Simulation summary

DFT (r2SCAN) gives LaRuRhAs2 in I-4m2 a Vzz(La) of -3.29 ×10²¹ V/m², a quadrupole asymmetry parameter for lanthanum of 0.00, a magnitude of CQ(La) of 16.4 MHz, a highest La NQR frequency of 3.51 MHz, a Vzz(Ru) of -0.23 ×10²¹ V/m² and a quadrupole asymmetry parameter for ruthenium of 0.00.
DFT (r2SCAN) predicts that Y3Ag2Al9 in Immm has a Vzz(Ag) of 1.58 ×10²¹ V/m² and a quadrupole asymmetry parameter for silver of 0.21.
DFT (r2SCAN) gives Ca1 Fe2 Ge3 in Cmcm, no. 63 a Vzz(Ca) of -0.50 ×10²¹ V/m², a quadrupole asymmetry parameter for calcium of 0.83, a magnitude of CQ(Ca) of 0.495 MHz, a highest Ca NQR frequency of 0.098 MHz, a Vzz(Fe) of -1.17 ×10²¹ V/m² and a quadrupole asymmetry parameter for iron of 0.03.
DFT (r2SCAN) gives Al1 La8 Zn2 in C2/m, no. 12 a Vzz(Zn) of 0.49 ×10²¹ V/m², a quadrupole asymmetry parameter for zinc of 0.55, a magnitude of CQ(Zn) of 1.45 MHz, a highest Zn NQR frequency of 0.414 MHz, a Vzz(Al) of -0.54 ×10²¹ V/m² and a quadrupole asymmetry parameter for aluminum of 0.09.
r2SCAN+rVV10 gives Ni1 Sb1 Se4 in P2/m, no. 10 a Vzz(Ni) of 1.08 ×10²¹ V/m², a quadrupole asymmetry parameter for nickel of 0.18, a magnitude of CQ(Ni) of 4.23 MHz, a highest Ni NQR frequency of 2.12 MHz, a Vzz(Sb) of -3.57 ×10²¹ V/m² and a quadrupole asymmetry parameter for antimony of 0.84.
r2SCAN+rVV10 predicts that Ga1 La1 S4 Sr1 in P21/m, no. 11 has a Vzz(Sr) of -3.35 ×10²¹ V/m², a quadrupole asymmetry parameter for strontium of 0.34, a magnitude of CQ(Sr) of 24.7 MHz, a highest Sr NQR frequency of 4.07 MHz, a Vzz(La) of -10.9 ×10²¹ V/m² and a quadrupole asymmetry parameter for lanthanum of 0.88.
DFT (r2SCAN) predicts that B2 Mg1 Ni3 in P6422, no. 181 has a Vzz(Mg) of -1.24 ×10²¹ V/m², a quadrupole asymmetry parameter for magnesium of 0.31, a magnitude of CQ(Mg) of 5.98 MHz, a highest Mg NQR frequency of 1.76 MHz, a Vzz(B) of 0.64 ×10²¹ V/m² and a quadrupole asymmetry parameter for boron of 0.86.
r2SCAN+rVV10 gives C5H5NO4S in P212121, no. 19 a Vzz(N) of 2.75 ×10²¹ V/m², a quadrupole asymmetry parameter for nitrogen of 0.61, a magnitude of CQ(N) of 1.36 MHz, a highest N NQR frequency of 1.23 MHz, a Vzz(S) of -1.82 ×10²¹ V/m² and a quadrupole asymmetry parameter for sulfur of 0.33.
DFT (r2SCAN) predicts that Hf3Rh2Zn3 in P-62m has a Vzz(Hf) of 22.6 ×10²¹ V/m², a quadrupole asymmetry parameter for hafnium of 0.38, a magnitude of CQ(Hf) of 1839 MHz, a highest Hf NQR frequency of 388 MHz, a Vzz(Rh) of 9.73 ×10²¹ V/m² and a quadrupole asymmetry parameter for rhodium of 0.00.
DFT (r2SCAN) gives Mo2Pd3 in I4/mmm a Vzz(Mo) of 0.88 ×10²¹ V/m², a quadrupole asymmetry parameter for molybdenum of 0.00, a magnitude of CQ(Mo) of 0.467 MHz and a highest Mo NQR frequency of 0.140 MHz.
DFT (r2SCAN) gives Au1 Mg2 Sr1 in Cmcm, no. 63 a Vzz(Sr) of 4.60 ×10²¹ V/m², a quadrupole asymmetry parameter for strontium of 0.71, a magnitude of CQ(Sr) of 33.9 MHz, a highest Sr NQR frequency of 5.42 MHz, a Vzz(Mg) of 1.03 ×10²¹ V/m² and a quadrupole asymmetry parameter for magnesium of 0.79.
DFT (r2SCAN) gives Ga2 In3 Y2 in Cmmm, no. 65 a Vzz(Y) of -1.80 ×10²¹ V/m², a quadrupole asymmetry parameter for yttrium of 0.10, a Vzz(Ga) of 5.14 ×10²¹ V/m², a quadrupole asymmetry parameter for gallium of 0.84, a magnitude of CQ(Ga) of 21.3 MHz and a highest Ga NQR frequency of 11.8 MHz.
r2SCAN+U+rVV10 gives Cl8 H2 Mo1 Tl1 in P-1, no. 2 a Vzz(Tl) of 1.49 ×10²¹ V/m², a quadrupole asymmetry parameter for thallium of 0.60, a Vzz(Mo) of 11.0 ×10²¹ V/m², a quadrupole asymmetry parameter for molybdenum of 0.30, a magnitude of CQ(Mo) of 5.83 MHz and a highest Mo NQR frequency of 1.72 MHz.
r2SCAN+U gives Fr2 O14 Pu3 Te2 in P-1, no. 2 a Vzz(Fr) of -19.4 ×10²¹ V/m², a quadrupole asymmetry parameter for francium of 0.53, a Vzz(Te) of -45.0 ×10²¹ V/m² and a quadrupole asymmetry parameter for tellurium of 0.17.
DFT (r2SCAN) gives K1 Li1 S3 U1 in Cmcm, no. 63 a Vzz(K) of 0.33 ×10²¹ V/m², a quadrupole asymmetry parameter for potassium of 0.92, a magnitude of CQ(K) of 0.475 MHz, a highest K NQR frequency of 0.269 MHz, a Vzz(Li) of 0.047 ×10²¹ V/m² and a quadrupole asymmetry parameter for lithium of 0.99.
DFT (r2SCAN) predicts that Nb1 Pd2 Ti3 in P4/mmm, no. 123 has a Vzz(Nb) of 9.49 ×10²¹ V/m², a quadrupole asymmetry parameter for niobium of 0.00, a magnitude of CQ(Nb) of 73.4 MHz, a highest Nb NQR frequency of 12.2 MHz, a Vzz(Pd) of -6.63 ×10²¹ V/m² and a quadrupole asymmetry parameter for palladium of 0.00.